{"formula": "Eu2Zn7Al intermetallic", "sg": "P-4m2", "xc": "HSE06", "remark": "doubtful", "DOS near EF (about ±0.2 eV) [states/eV per atom]": 0.470, "spin polarization near EF [%]": -1.47}
{"formula": "Mn4FePtPd4 intermetallic", "sg": "P4mm", "case": "on the lattice of Mn4FePtNi4", "xc": "PBEsol", "DOS near EF (about ±0.2 eV) [states/eV per atom]": 0.888, "spin polarization near EF [%]": -5.74, "elastic stiffness constant C11 [GPa]": 294.0, "elastic stiffness constant C12 [GPa]": 353.7, "elastic stiffness constant C13 [GPa]": 326.8, "elastic stiffness constant C33 [GPa]": 314.4}
{"formula": "ZnPb3STe3", "sg": "R3m", "case": "on the lattice of Hg3ZnSTe3", "xc": "vdW-DF-cx", "DOS near EF (about ±0.2 eV) [states/eV per atom]": 0.403}
{"formula": "Ti2W3Ni intermetallic", "sg": "C2", "case": "at 8 GPa", "xc": "HSE06", "DOS near EF (about ±0.2 eV) [states/eV per atom]": 0.520}